Compound & Space group & Case & Functional & Remark & Result & measured \\
\hline
InGa2N2As & P3m1 & Pb substituting for In (site 2 of 2), 1 in 8 & HSE06 & - & calculated highest occupied to lowest unoccupied eigenvalue gap 0.000 eV & - \\
Ca2MnBr6 & C2/m & sheet, 1 layer & PBEsol+DMFT & - & largest persistent d-electron local moment in the paramagnet 4.879 Bohr magnetons; largest instantaneous d-shell moment m$_{inst}$ 4.891 Bohr magnetons & - \\
SnGe2 & C2/m & - & MACE-MPA-0 (machine-learned potential) & - & mean atomic volume 27.0 A^3/atom & - \\
HgSe & Pmn21 & (110) surface, 7.8 Å film & PBEsol & - & ionization potential (IP) 5.43 eV & HgSe (F-43m): ionisation energy = 5.8 eV (photoelectric threshold) \\
Ba2SrZn & - & (110) film, about 8 Å thick, with Rb for the outermost Ba & vdW-DF2 & - & electronic density of states near the Fermi level (within about 0.2 eV) 0.953 states/eV per atom & - \\
orthorhombic AgCNS & Pnnm & Mg substituting for Ag, 1 in 8 & r2SCAN & - & lattice constant a 7.087 Å; b-axis length 11.17 Å; unit-cell parameter c 4.066 Å; mean distance between the dopant and the closest atom 2.031 Å; change in average atomic volume -0.733 % & - \\
Ca2LaBiO6 & R-3 & (11-20) surface, 12.0 Å film & HISS+SOC & - & ionization potential (IP) 7.05 eV & - \\
lead dioxide & Pnma & - & r2SCAN & doubtful: the average over energy may be far from the value at the Fermi level itself, and can even change the other way & electronic density of states near the Fermi level (within about 0.4 eV) 0.545 states/eV per atom & - \\
ordered Cd$_{0.75}$Zn$_{0.25}$S$_{0.75}$Se$_{0.25}$ & Cm & (010)-oriented surface, 4.1 Å film & HISS & doubtful: it includes the strain energy of another functional's geometry & E$_{surf}$ 0.31 J/m^2 & - \\
KScTi$_2$O$_6$ & C2/c & (001)-oriented surface, 11.7 Å film & HISS & - & calculated energy band gap 5.86 eV & - \\
CoNiGe & - & (10-10) film, about 11 Å thick (on the ordered crystal's own axes), with Pt for the outermost Co & PBEsol & - & calculated energy band gap 0.00 eV & - \\
ordered Ga$_{0.8}$Al$_{0.2}$P$_{0.2}$Sb$_{0.8}$ & R3m & (11$\bar{2}$0)-oriented surface, 8.5 Å film & PBEsol & - & CBM depth below vacuum 4.07 eV & - \\
AgAl7 & R-3m & (11-20) surface, 5.7 Å film & PBEsol & - & E$_{surf}$ 1.07 J/m^2 & - \\
YPdAl5 & P4/mmm & neutral N interstitial, 28-atom cell & r2SCAN & - & maximum atomic displacement in the host lattice 0.525 Å & - \\
BeZnSe$_2$ & - & (010)-cut slab, about 8 Å thick ({110} on the underlying cubic axes), with Te for the outermost Se & r2SCAN & - & CBM depth below vacuum 3.12 eV & - \\
B2 CoFe & - & substitutional beryllium impurity at the cobalt site (BeCo), 1 in 16 & PBEsol & - & electronic density of states near the Fermi level (within about 0.4 eV) 0.902 states/eV per atom; spin polarization near E$_F$ -64.73 %; M$_{tot}$ per cell 68.14 Bohr magnetons; largest local magnetic moment (spin contribution) 2.665 Bohr magnetons & - \\